Crystal  System  Method  Remark  E_f (q = -1, hydride only at q = -1) [eV]
H_i in low-density a-InGaZnO4 (ρ = 4.75 g/cm³)  mean over 3 sites with 1 Ga + 1 Zn around the site, Fermi level at the conduction band minimum, against ½H2  DFT-HSE06  a learned potential made the glass; not checked against measurements  0.52